Simulation summary

DFT (PBE) predicts that the (100) surface of ZrTiO4 (C2/m) (18.2 Å film) has a conduction band minimum below the vacuum level of 3.79 eV. optB88-vdW predicts that a free-standing 2D crystal of PtS₂ (P3̄m1, no. 164) (2 layers) has a conduction band minimum below the vacuum level of 5.07 eV. DFT (PBE) predicts that the (112̄0) facet of CuPt-ordered AsGa₂Sb (R3m, no. 160) (8.3 Å film) has a conduction band minimum below the vacuum level of 3.74 eV. HSE06@PBE gives the (112̄0) facet of Br₄CaSr (R3̄m, no. 166) (5.2 Å film) a conduction band minimum below the vacuum level of 2.03 eV. PBE0@PBE predicts that the (110) facet of theta-Al₂O₃ (5.7 Å film) has a conduction band minimum below the vacuum level of 2.50 eV. Experiment gives Al2O3 (amorphous) an electron affinity of 3 eV. DFT (PBEsol) gives the (112̄0) facet of WZ AsIn (4.3 Å film) a conduction band minimum below the vacuum level of 3.59 eV. Experimentally, AsIn (zincblende, F-43m) has an electron affinity of 4.9 eV (298 K). PBE+D3(BJ) predicts that a free-standing 2D crystal of Bi₂Sb₂SeTe₅ (Pm, no. 6) (1 layer) (remark: doubtful) has a conduction band minimum below the vacuum level of 4.23 eV. DFT (PBEsol) gives the (112̄0) facet of hexagonal diamond Si (P6₃/mmc, no. 194) (15.3 Å film, hydrogen-capped) a conduction band minimum below the vacuum level of 3.69 eV. DFT (PBEsol) predicts that the (112̄0) facet of GeMgN₂ (P3m1, no. 156) (6.4 Å film) has a conduction band minimum below the vacuum level of 4.04 eV. rVV10 predicts that a sheet of GeCr2SiTe6 (R3) (1 layer) has a conduction band minimum below the vacuum level of 4.69 eV. DFT (PBEsol) gives the (112̄0) facet of AlGaInP₃ (P3m1, no. 156) (5.9 Å film) a conduction band minimum below the vacuum level of 4.98 eV. HSE06@PBE predicts that the (010) facet of CLi (Immm, no. 71) (16.9 Å film) has a conduction band minimum below the vacuum level of 3.18 eV. HSE06@PBE predicts that a free-standing 2D crystal of HfS₆Sn₂ (R3̄, no. 148) (1 layer) has a conduction band minimum below the vacuum level of 5.46 eV. revTPSS gives the (001) facet of CaCl2-type Br₂Ca (10.8 Å film) a conduction band minimum below the vacuum level of 1.72 eV. hybrid DFT (HSE06) predicts that the (112̄0) facet of GeSi (R3̄m, no. 166) (7.9 Å film, hydrogen-capped) has a conduction band minimum below the vacuum level of 3.24 eV. HSE06@PBE predicts that the (010) surface of CaMgC4 (Cm) (5.5 Å film) has a conduction band minimum below the vacuum level of 2.94 eV. DFT (PBE) predicts that the (100) surface of YNbO4 (P21) (10.2 Å film) has a conduction band minimum below the vacuum level of 3.78 eV. hybrid DFT (HSE06) gives the (112̄0) facet of CeO₃Sr (P3m1, no. 156) (9.6 Å film) a conduction band minimum below the vacuum level of 1.48 eV. PBE+D3(BJ) predicts that a free-standing 2D crystal of Ga₂SSe (R3m, no. 160) (2 layers) (remark: doubtful) has a conduction band minimum below the vacuum level of 3.73 eV. RPBE gives the (112̄0) facet of AsBrCu₂ (P3m1, no. 156) (5.3 Å film) a conduction band minimum below the vacuum level of 3.82 eV. DFT (PBE) predicts that the (001) facet of FK (Fm3̄m, no. 225) (13.6 Å film) has a conduction band minimum below the vacuum level of 0.81 eV. HSE06@PBE predicts that the (010) facet of O₄SiSn (Cmmm, no. 65) (9.7 Å film) has a conduction band minimum below the vacuum level of 5.24 eV. DFT (LDA) gives a free-standing 2D crystal of AgAlCl₄ (C2/m, no. 12) (1 layer) a conduction band minimum below the vacuum level of 3.42 eV. PBE0@PBE gives the (001) facet of trirutile MgO₆Ta₂ (13.8 Å film) a conduction band minimum below the vacuum level of 3.71 eV. DFT (PBE) gives the (11-20) surface of GaAlSb2 (P3m1) (8.7 Å film) a conduction band minimum below the vacuum level of 3.92 eV. DFT (LDA) predicts that a sheet of Bi4AsTe4Cl (C2/m) (1 layer) has a conduction band minimum below the vacuum level of 4.84 eV. DFT (PBE) predicts that the (112̄0) facet of K₄P₂Zn (R3̄m, no. 166) (13.9 Å film) has a conduction band minimum below the vacuum level of 1.58 eV. hybrid DFT (HSE06) gives a free-standing 2D crystal of BiInSe₂Te (R3m, no. 160) (3 layers) (remark: doubtful) a conduction band minimum below the vacuum level of 4.97 eV. SCAN predicts that a slab cut parallel to the (100) plane of Ga₂O₃ (about 12 Å thick) has a conduction band minimum below the vacuum level of 4.88 eV. HSE06@PBE gives the (112̄0) facet of MgS₂Zn (R3m, no. 160) (5.8 Å film) a conduction band minimum below the vacuum level of 2.94 eV. HSE06@PBE predicts that the (110) facet of zinc-blende CdSe (F4̄3m, no. 216) (6.6 Å film) has a conduction band minimum below the vacuum level of 4.02 eV. Experiment gives CdSe (hexagonal, P63mc) an electron affinity of 4.95 eV. HSE06@PBE predicts that a free-standing 2D crystal of Ga₂SeTe (remark: doubtful) has a conduction band minimum below the vacuum level of 3.31 eV.